Computed values

4H-SiC in P63mc, B on Si's site next to interstitial O, 4H polytype, charge -1, on the Si site with 4 C at 1.89 to 1.90 Å, atom: B with 1 O at 1.43 Å and 3 C at 1.73 to 1.75 Å, part of the defect
functional: r²SCAN ΔSCF
remark: such values missed their lab check, which had only other elements
B 1s binding energy minus that of boron substituting for silicon in charge state -1: 0.28 eV
initial-state contribution to the B 1s core-level shift relative to substitutional B on the Si site in charge state -1: -0.05 eV
B 1s XPS shift due to final-state effects (referenced to boron substituting for silicon in the -1 charge state): 0.33 eV

amorphous InGaZnO4, Zn atom (bonded to 4 O; 3.81 Å from the defect) at an O vacancy holding one H (charge -1; as H on metal; the missing O was bonded to 1 Ga and 2 Zn; nearest metals Ga at 1.8 Å, Zn at 2.1 Å, In at 2.5 Å, Zn at 3.0 Å and Zn at 3.4 Å)
functional: r²SCAN
remark: such values missed their lab check; a learned potential made the glass; metals trap two of the electrons, and in HSE06 such forms are almost never as stable as charge +1; includes a lasting rearrangement of the glass
C_Q (e²qQ/h) of ⁶⁷Zn: -16.3 MHz
asymmetry ηQ of the quadrupole coupling tensor: 0.38

single Mo adatom on Ru(0001) with Zn in a quarter of its top layer
functional: transition-state theory on RPBE with PBEsol's prefactor
remark: not checked against measurements; the added element's arrangement is assumed
single-path hopping rate in the most favourable direction at 25 °C: 2e-15 s⁻¹
single-path hopping rate in the most favourable direction at 100 °C: 6e-10 s⁻¹
single-path hopping rate in the most favourable direction at 250 °C: 0.0010 s⁻¹
single-path hopping rate in the most favourable direction at 400 °C: 2.9 s⁻¹

transition state of the gas-phase reaction C6H5NH2 + Si(OH)3(Si(OH)3) → SiH(OH)3 + Si(OH)3(NHC6H5), singlet path; second reactant: a molecular model of an oxygen vacancy, which is an Si-Si bond; surface modeled: silica
functional: ωB97X-D3(BJ)
distance between the H and N atoms of the bond being broken: 1.03 angstrom
breaking-bond H-N MBO: 0.86
breaking Si-Si bond distance: 3.00 angstrom
breaking Si···Si Mayer bond order: 0.42
H···Si separation in the nascent bond: 2.59 angstrom
Mayer bond order (MBO) of the H–Si bond being formed: 0.14